Computed values

When the (110) orthorhombic Pd2B surface (space group Pnnm, no. 58) is calculated with BEEF-vdW, on RPBE's structures, the adsorption energy of H by BEEF-vdW is -0.06 eV, the adsorption energy of S by BEEF-vdW is -1.00 eV and the adsorption energy of H less that of S by BEEF-vdW is 0.93 eV. When the (100) surface of Ti2CN (space group Fd-3m) is calculated with BEEF-vdW, on RPBE's structures, the adsorption energy of H by BEEF-vdW is 0.12 eV. When the (001) monoclinic Zr28Ti8TlIn7Pb6C20Bi6Te surface (space group Cm, no. 8) (slab: large) is calculated with BEEF-vdW, on RPBE's structures, the adsorption energy of H by BEEF-vdW is -0.37 eV, the adsorption energy of OH by BEEF-vdW is 0.20 eV and the adsorption energy of H less that of OH by BEEF-vdW is -0.58 eV. We ran BEEF-vdW, on RPBE's structures on the (101) surface of orthorhombic TiNiSi (space group Pnma) (slab: large) and found that its adsorption energy of H by BEEF-vdW is -0.77 eV. When the (001) surface of Zr3Ru2Ag2 (space group I4/mmm) (slab: large) is calculated with BEEF-vdW, on RPBE's structures, the adsorption energy of H by BEEF-vdW is 0.14 eV, the adsorption energy of CO by BEEF-vdW is -0.16 eV and the adsorption energy of H less that of CO by BEEF-vdW is 0.30 eV. When the (001) tetragonal KIr2Ge2 surface (space group I4/mmm, no. 139) (slab: large) is calculated with BEEF-vdW, on RPBE's structures (remark: relaxed again to a c axis 11% longer than its try's), the adsorption energy of H by BEEF-vdW is 0.21 eV, the adsorption energy of CO by BEEF-vdW is -0.40 eV and the adsorption energy of H less that of CO by BEEF-vdW is 0.61 eV. We ran BEEF-vdW, on RPBE's structures on the (11-1) surface of YHf5S8 (space group Cm) (slab: large) and found that its adsorption energy of H by BEEF-vdW is -0.14 eV. When the (100) monoclinic PdCu3Zn2 surface (space group C2/m, no. 12) (slab: large) is calculated with BEEF-vdW, on RPBE's structures, the adsorption energy of H by BEEF-vdW is 0.10 eV, the adsorption energy of CO by BEEF-vdW is -0.74 eV and the adsorption energy of H less that of CO by BEEF-vdW is 0.84 eV.